Calculated properties

Within PBEsol, a neutral N interstitial in GaAlN2 (R-3m) (32-atom cell) is found to have a total magnetic moment per cell of 0.935 μB and a maximum spin magnetic moment on a single atom of 0.162 μB.
Within LDA, N substituting for O (site 1 of 5) in Mg2B2O5 (P-1) (10% N) is found to have a total magnetic moment per cell of 1 μB and a maximum spin magnetic moment on a single atom of 0.304 μB.
Within LDA, the neutral point defect V(Ge) in cubic germanium nitride (I4̄3d) (28-atom supercell) is found to have a total magnetic moment per cell of 4 μB and a maximum spin magnetic moment on a single atom of 0.737 μB.
A neutral Ga vacancy (site 1 of 2) in CdGa2GeN4 (I-4) (32-atom cell) was studied in PBEsol (remark: doubtful), where its total magnetic moment per cell equals 0.998 μB.
The neutral point defect V(Li) (4-fold site) in tetragonal NaLi₃H₈N₄ (I4̄) (32-atom supercell) was studied in PBEsol, where its total magnetic moment per cell equals 1 μB and its maximum spin magnetic moment on a single atom equals 0.044 μB.
Within PBEsol, Fe substituting for Mn in SrMnSbF (P4/nmm) (1 in 8) is found to have a total magnetic moment per cell of 0.999 μB and a maximum spin magnetic moment on a single atom of 3.465 μB.
Within TPSS, a neutral Na vacancy (next to 4 Bi and 4 Na) in Na3Bi (Fm-3m) (32-atom cell) (remark: doubtful) is found to have a total magnetic moment per cell of 0.230 μB and a maximum spin magnetic moment on a single atom of 0.022 μB.
The neutral point defect V(Hf) in rhombohedral Li₂HfWO₆ (R3) (40-atom supercell) was studied in PBE, where its total magnetic moment per cell equals 4 μB and its maximum spin magnetic moment on a single atom equals 0.684 μB.
The neutral point defect V(Sb) in cubic Na₃SbO₃ (I4̄3m) (28-atom supercell) was studied in PBEsol, where its total magnetic moment per cell equals 3 μB and its maximum spin magnetic moment on a single atom equals 0.669 μB.
The point defect Bi(Cd) (site 2 of 3) in trigonal Cd₃Zn₃S₄Se₂ (P3m1) (on 1 of 9 sublattice sites) was studied in PBE (remark: doubtful: the moment doesn't fit the electron count, so bands are partly filled on this k-mesh), where its total magnetic moment per cell equals 0.778 μB and its maximum spin magnetic moment on a single atom equals 0.124 μB.
Within r2SCAN, a neutral F interstitial in cotunnite-type CaH2 (Pnma) (24-atom cell) (remark: doubtful) is found to have a total magnetic moment per cell of 1 μB and a maximum spin magnetic moment on a single atom of 0.091 μB.
The neutral point defect V(K) (5-fold site) in tetragonal K₄PtNiH₄ (P4/mmm) (30-atom supercell) was studied in PBE, where its total magnetic moment per cell equals 1 μB and its maximum spin magnetic moment on a single atom equals 0.410 μB.